Within r2SCAN and r2SCAN+rVV10, monoclinic CH3N4NaO2 [P2_1/c, No. 14] is found to have a frequency of the highest polar LO mode of 3692 cm⁻¹.